DFT results

| formula | space group | functional | remark | result |
|---|---|---|---|---|
| PrNiB<sub>2</sub> | Amm2, orthorhombic | MACE-MPA-0 (machine-learned potential) | not the ground state; doubtful: it relaxed to a cell whose proportions differ from the given one's by over 8% | G<sub>Hill</sub> 60.00 GPa; VRH Young's modulus 154.4 GPa; ν<sub>VRH</sub> 0.286; polycrystalline P-wave velocity 5.681 km/s; polycrystalline shear wave velocity 3.109 km/s; Debye temperature from elastic constants 420.4 K |
| Ti<sub>5</sub>Nb<sub>3</sub> | P4/mmm, tetragonal | PET-OMAD-S (machine-learned potential) | - | G<sub>Hill</sub> 14.13 GPa; VRH Young's modulus 40.69 GPa; C<sub>11</sub> 131.1 GPa; C<sub>12</sub> 97.91 GPa; C<sub>13</sub> 105.5 GPa; C<sub>33</sub> 149.0 GPa |
| BiSb<sub>3</sub>S<sub>4</sub>Br<sub>4</sub> | P1, triclinic | PET-OMAD-S+D3(BJ) (machine-learned potential) | - | G<sub>Hill</sub> 18.61 GPa; VRH Young's modulus 47.33 GPa; maximum phonon frequency at Γ (simulation cell) 307.2 1/cm; mixing enthalpy with respect to C2/m SbSBr and C2/m BiSBr -1.661 meV/atom; ν<sub>VRH</sub> 0.272 |
| InGa<sub>3</sub>S<sub>4</sub> | Pm, monoclinic | GGA-PBEsol | - | G<sub>Hill</sub> 24.66 GPa; VRH Young's modulus 59.03 GPa; maximum phonon frequency at Γ (simulation cell) 373.1 1/cm; mixing enthalpy with respect to Pnnm InS and Pnnm GaS 9.734 meV/atom; ν<sub>VRH</sub> 0.197; polycrystalline P-wave velocity 3.800 km/s |
| Pb<sub>3</sub>SnS<sub>2</sub>Se<sub>2</sub> | Cmmm, orthorhombic | GGA-PBEsol | - | G<sub>Hill</sub> 31.04 GPa; VRH Young's modulus 78.79 GPa; ν<sub>VRH</sub> 0.269; polycrystalline P-wave velocity 3.614 km/s; polycrystalline shear wave velocity 2.031 km/s; Debye temperature from elastic constants 225.5 K |
| LiRuF6 | P312 | GGA-PBEsol | - | G<sub>Hill</sub> 15.70 GPa; VRH Young's modulus 39.47 GPa; C<sub>11</sub> 46.71 GPa; C<sub>12</sub> 15.43 GPa; C<sub>13</sub> 14.80 GPa; C<sub>33</sub> 61.76 GPa |
| Mg3NSb | Pm-3m | PET-OMAD-S (machine-learned potential) | - | G<sub>Hill</sub> 57.43 GPa; VRH Young's modulus 140.2 GPa; C<sub>11</sub> 139.8 GPa; C<sub>12</sub> 55.47 GPa; C<sub>44</sub> 70.65 GPa; maximum phonon frequency at Γ (simulation cell) 460.0 1/cm |
| Y<sub>2</sub>ScInN<sub>4</sub> | Cmmm, orthorhombic | PET-MAD-S 1.6 (machine-learned potential) | - | G<sub>Hill</sub> 108.3 GPa; VRH Young's modulus 267.3 GPa; ν<sub>VRH</sub> 0.234; polycrystalline P-wave velocity 7.165 km/s; polycrystalline shear wave velocity 4.223 km/s; Debye temperature from elastic constants 585.9 K |
| AlSiS<sub>3</sub> | P-31m, trigonal | PET-OMat-S+D3(BJ) (machine-learned potential) | - | G<sub>Hill</sub> 17.41 GPa; VRH Young's modulus 45.77 GPa; C<sub>11</sub> 162.8 GPa; C<sub>12</sub> 39.21 GPa; C<sub>13</sub> 8.87 GPa; C<sub>33</sub> 35.47 GPa |
| ScInN<sub>2</sub> | Pmn2<sub>1</sub>, orthorhombic | PET-OMAD-S (machine-learned potential) | - | G<sub>Hill</sub> 44.71 GPa; VRH Young's modulus 120.9 GPa; ν<sub>VRH</sub> 0.352; polycrystalline P-wave velocity 6.101 km/s; polycrystalline shear wave velocity 2.914 km/s; Debye temperature from elastic constants 397.4 K |
| CrAl<sub>4</sub> | Im-3m, cubic | SevenNet-0 (machine-learned potential) | - | G<sub>Hill</sub> 52.90 GPa; VRH Young's modulus 137.3 GPa; C<sub>11</sub> 188.5 GPa; C<sub>12</sub> 75.63 GPa; C<sub>44</sub> 50.66 GPa; maximum phonon frequency at Γ (simulation cell) 429.7 1/cm |
| MgAg2SiTe4 | I-4 | PET-MAD-S 1.6 (machine-learned potential) | - | G<sub>Hill</sub> 14.36 GPa; VRH Young's modulus 38.76 GPa; C<sub>11</sub> 56.49 GPa; C<sub>12</sub> 37.29 GPa; C<sub>13</sub> 37.13 GPa; C<sub>33</sub> 51.60 GPa |
| Ta<sub>2</sub>Ti<sub>3</sub>VC<sub>3</sub> | P3m1, trigonal | PET-OMAD-S (machine-learned potential) | - | G<sub>Hill</sub> 79.46 GPa; VRH Young's modulus 206.6 GPa; C<sub>11</sub> 364.5 GPa; C<sub>12</sub> 89.59 GPa; C<sub>13</sub> 81.82 GPa; C<sub>33</sub> 315.9 GPa |
| Zn<sub>2</sub>SnGeO<sub>6</sub> | R3, rhombohedral | SevenNet-0+D3(BJ) (machine-learned potential) | - | G<sub>Hill</sub> 38.85 GPa; VRH Young's modulus 107.8 GPa; C<sub>11</sub> 292.3 GPa; C<sub>12</sub> 153.7 GPa; C<sub>13</sub> 97.40 GPa; C<sub>33</sub> 205.4 GPa |
| Ga<sub>2</sub>SbBi | P-4m2, tetragonal | PET-OMAD-S (machine-learned potential) | - | G<sub>Hill</sub> 20.76 GPa; VRH Young's modulus 53.64 GPa; C<sub>11</sub> 74.79 GPa; C<sub>12</sub> 19.46 GPa; C<sub>13</sub> 34.21 GPa; C<sub>33</sub> 61.42 GPa |
| GaPOSe<sub>3</sub> | P1, triclinic | GGA-PBEsol | - | G<sub>Hill</sub> 15.56 GPa; VRH Young's modulus 37.90 GPa; maximum phonon frequency at Γ (simulation cell) 929.5 1/cm; ν<sub>VRH</sub> 0.218; polycrystalline P-wave velocity 3.213 km/s; polycrystalline shear wave velocity 1.929 km/s |
| Y<sub>2</sub>Sc<sub>2</sub>O | P4/mmm, tetragonal | MACE-MPA-0 (machine-learned potential) | - | G<sub>Hill</sub> 46.94 GPa; VRH Young's modulus 116.4 GPa; C<sub>11</sub> 116.2 GPa; C<sub>12</sub> 49.52 GPa; C<sub>13</sub> 57.54 GPa; C<sub>33</sub> 111.1 GPa |
| Ta<sub>2</sub>Ti<sub>2</sub>Ir<sub>3</sub>Rh | Fmmm, orthorhombic | MACE-MPA-0 (machine-learned potential) | - | G<sub>Hill</sub> 71.28 GPa; VRH Young's modulus 193.1 GPa; ν<sub>VRH</sub> 0.354; polycrystalline P-wave velocity 4.557 km/s; polycrystalline shear wave velocity 2.165 km/s; Debye temperature from elastic constants 290.7 K |
| Mg<sub>3</sub>Rh<sub>2</sub>Cu | Cmmm, orthorhombic | PET-OMat-S (machine-learned potential) | - | G<sub>Hill</sub> 53.67 GPa; VRH Young's modulus 136.7 GPa; ν<sub>VRH</sub> 0.273; polycrystalline P-wave velocity 5.251 km/s; polycrystalline shear wave velocity 2.933 km/s; Debye temperature from elastic constants 392.6 K |
| Sn<sub>3</sub>S<sub>5</sub>Se | Cm, monoclinic | PET-MAD-S 1.6+D3(BJ) (machine-learned potential) | - | G<sub>Hill</sub> 21.56 GPa; VRH Young's modulus 54.62 GPa; ν<sub>VRH</sub> 0.266 |
| AlBAsSb | R3m, rhombohedral | PET-OMAD-S (machine-learned potential) | - | G<sub>Hill</sub> 23.25 GPa; VRH Young's modulus 61.75 GPa; C<sub>11</sub> 73.75 GPa; C<sub>12</sub> 32.36 GPa; C<sub>13</sub> 71.43 GPa; C<sub>33</sub> 150.3 GPa |
| V2W2CN3 | Pmm2 | PET-OMAD-S (machine-learned potential) | - | G<sub>Hill</sub> 188.7 GPa; VRH Young's modulus 476.6 GPa; ν<sub>VRH</sub> 0.263; polycrystalline P-wave velocity 7.109 km/s; polycrystalline shear wave velocity 4.034 km/s; Debye temperature from elastic constants 633.4 K |
| In<sub>4</sub>TeSe<sub>2</sub>S | Pm, monoclinic | MACE-MPA-0+D3(BJ) (machine-learned potential) | - | G<sub>Hill</sub> 11.50 GPa; VRH Young's modulus 29.59 GPa; ν<sub>VRH</sub> 0.287 |
| SrSi2 | P4332 | GGA-PBEsol | - | G<sub>Hill</sub> 32.01 GPa; VRH Young's modulus 82.15 GPa; C<sub>11</sub> 86.67 GPa; C<sub>12</sub> 51.42 GPa; C<sub>44</sub> 47.70 GPa; maximum phonon frequency at Γ (simulation cell) 419.6 1/cm |